Task: estimate the r2SCAN+rVV10 result for monoclinic Zn₂Sn₂SbAs₃ (C2).
Answer: calculated energy gap 0.14 eV

Q: What does r2SCAN give for the monoclinic Cu₉Ta₈O₂₄(010) surface (C2/m)?
A: The E_surf is 0.90 J m-2.

Q: What does r2SCAN give for the tetragonal Hf₂SnO₆(110) surface (P4₂/mnm)?
A: The molecular H₂ adsorption energy (DFT, r2SCAN) is -0.25 eV.

Task: estimate the HSE06 result for rhombohedral PdPt₃As₅P₃ (R3).
Answer: calculated energy gap 0.39 eV

Task: estimate the r2SCAN result for orthorhombic silver(II) sulphate (Pnma).
Answer: modulus of rigidity (G) 19 GPa and E 50 GPa

Q: What does r2SCAN+rVV10 give for the (302) surface of MgCdS2 (P41212)?
A: The E_surf is 0.59 J m-2.

Q: What does G0W0 with spin-orbit coupling give for monoclinic Ca₂RuCl₆ (C2/m)?
A: The calculated energy gap is 3.90 eV.

Task: estimate the HSE06 result for monoclinic CaBiNiSbO₆ (Pc).
Answer: calculated energy gap 4.03 eV

Q: What does r2SCAN+rVV10 give for orthorhombic ZnGaSbTe (Pmm2)?
A: The static relative permittivity εr screening a point charge is 13.0.

Task: estimate the r2SCAN+rVV10 result for the (100) surface of Ba2CuP2 (C2/m).
Answer: E_surf 0.59 J m-2

Q: What does r2SCAN+rVV10 give for triclinic Li₃SiSe₄ (P-1)?
A: The heat of formation is -0.98 eV/atom.

Task: estimate the r2SCAN result for hexagonal Fe₂Co₂GaTe (P-6).
Answer: calculated energy gap 0.00 eV

Q: What does r2SCAN give for hexagonal hafnium diboride?
A: The modulus of rigidity (G) is 253 GPa and the E is 572 GPa.
Experiment gives it a shear modulus of 228 GPa and a Young's modulus of 500 GPa (AlB2 type).

Q: What does r2SCAN give for the hexagonal ZrOsP(20-21) surface (P-62m)?
A: The workfunction is 4.01 eV.

Task: estimate the r2SCAN result for the (11-24) surface of BaAuGe (P63/mmc).
Answer: workfunction 3.10 eV

Task: estimate the r2SCAN result for rhombohedral SrTi₄(AsO₄)₆ (R-3).
Answer: crystal density 3.75 g/cm^3, decomposition energy ΔEd (compound minus competing phases) -9 meV atom⁻¹ and cohesive energy 5.19 eV/atom

Task: estimate the r2SCAN result for Co2IrPd7 (P4/mmm).
Answer: heat of formation 0.01 eV/atom

Q: What does r2SCAN give for the orthorhombic Ba₃O₂Te(010) surface (Cmcm) (remark: on (010), next to Ba and Te)?
A: The Ea(H₂(g) dissociative adsorption, r2SCAN) is 2.11 eV and the energy of the H₂ dissociation transition state with the r2SCAN functional is 2.11 eV.

Q: What does r2SCAN give for the tetragonal BaCoGa₆(111) surface (P4/mmm)?
A: The E_surf is 0.91 J m-2.

Q: What does r2SCAN give for anti-Ruddlesden–Popper Ca₄As₂O (I4/mmm)?
A: The calculated energy gap is 1.58 eV.

Task: estimate the r2SCAN+U+rVV10 result for orthorhombic CaCu₄O₅ (Pmmn).
Answer: site magnetic moment (max.) 0.65 Bohr magnetons, Js 0.00 T and energy of the lowest non-ferromagnetic order relative to the ferromagnetic state -127 meV per magnetic atom

Q: What does PBE0 give for monoclinic Lu₂BiO₃Cl₃ (P2₁/m)?
A: The net magnetization is 0.00 μB/atom.

Q: What does r2SCAN+rVV10 give for a neutral Sb vacancy in OsPt3Sb3As3Te2 (P21)?
A: The net magnetic moment of the vacancy supercell relative to the pristine supercell is 0.93 Bohr magnetons.

Task: estimate the r2SCAN result for the orthorhombic cadmium thioindate(001) surface (Imma).
Answer: valence band maximum below the vacuum level 6.83 eV